Computed values

formula	space group	functional	average volume per atom [Å3/atom]
Cs2Ca3Ge8	R-3	r2SCAN	35.6
Cs6AuO2Cl	P-6m2	r2SCAN	37.0